Calculated properties

Mn₃Fe₃Co₅Si₅ (manganese iron cobalt silicide) [#160]; PBEsol; calculated band gap: 0.00 eV
CsF₆I (112̄0) [#148], 4.1 Å film; HISS; calculated band gap: 5.58 eV
Bi₂S₂Te [#166], 2D form, 2 layers; optB86b-vdW; calculated band gap: 1.28 eV
Hf2TiS5Se [Cm], sheet, 3 layers; HISS; calculated band gap: 1.61 eV
Zr5C4N [Immm], (010) surface, 9.3 Å film; HSE06; calculated band gap: 0.00 eV
Ca₂OS₅Ti₂ [#42]; r2SCAN; calculated band gap: 0.20 eV
NiBiTe [P3m1], (11-20) surface, 4.0 Å film; r2SCAN+rVV10; calculated band gap: 0.00 eV
As₂FeP₂Si₄ [#1]; HSE12; calculated band gap: 1.97 eV
Mn (010) [#63], 13.7 Å film; optB88-vdW; calculated band gap: 0.00 eV [lab value: bulk Mn (β, P4132): band gap = 0 eV (metallic, no gap)]
Hf5TiSn2Ge [Amm2]; r2SCAN; calculated band gap: 0.00 eV
Hf₂NbC₃ (hafnium niobium carbide) [#139], (001) surface, 6.8 Å film; HSE06; calculated band gap: 0.00 eV
brookite TiO2 [Pbca]; HSE06; calculated band gap: 3.86 eV [lab value: band gap = 3.0 eV (brookite)]